Calculated properties

TiN(001)/m-HfO2(010)/TiN(001) stack with an interstitial O, in m-HfO2, 4.1 Å from the electrode surface plane at interface 1, areal density 9.4×10¹³ cm⁻² / DFT (r2SCAN) (remark: one site in one model; includes another atom's leaving its site; includes a wider rearrangement of the stack; only one void was searched; not checked against measurements) / defect formation energy for electrons exchanged with the electrode Fermi level, with respect to O2 molecules -6.33 eV